DFT results

## orthorhombic Nb2 O4 V1 (space group Pnnm)
HSE06, on the structure from r2SCAN+U results
optical dielectric constant ε<sub>∞</sub> calculated with HSE06: 9.05

## tetragonal Li3 Mn3 Sn2 (space group P4mm)
r2SCAN+DMFT at 600 K with a fixed double counting results
relative change in resistivity for a tenfold reduction in the assumed scattering rate: 2 %
S²σ (paramagnetic, DMFT, T = 600 K): 0.2 μW/(cm K²)
paramagnetic-state electron thermal conductivity at 600 K from dynamical mean-field theory: 4.3 W/m-K